We ran r²SCAN on a randomly mixed alloy of CaBiRu2O7 (#227) and found that its volume per atom is 12.2 Å^3/atom.